We ran r2SCAN+rVV10 on a surface Mo atom (bonded to O and 10 Mo, and to O of the adsorbate; 1.1 Å below the adsorbate-free surface's top heavy atom; one of 3 alike) beside reacted Ti(OiPr)4 (split into C9H21O3Ti (on Mo and O) and C3H7O (on Mo)) on O(2×1)/Mo(110) with threefold-hollow adsorption at θ_O = 0.5 (adsorbate coverage of 0.55 per nm²) (remark: other products may be lower) and found that its r(Mo-O) is 2.05 angstrom, its shortest Mo–Mo bond length is 2.61 angstrom, its upper end of the Mo–Mo bond-length range is 3.17 angstrom and its distance from surface Mo to the bonded O atom of the adsorbate is 2.11 angstrom.